{"compound": "cubic RbNa", "space_group": "Pm-3m, no. 221", "method": "PET-OMat-S (machine-learned potential)", "alloy formation energy referenced to the Im-3m phases of rubidium and sodium [meV per atom]": 26.64}